Within GGA-PBEsol, barium strontium tungsten oxide (Ba2SrWO6) [C2/m] is found to have a V/N of 15.5 Å3/atom.
Within OFR2, hafnium tantalum niobium nitride (HfTaNb2N4) [P4mm] is found to have a V/N of 10.8 Å3/atom.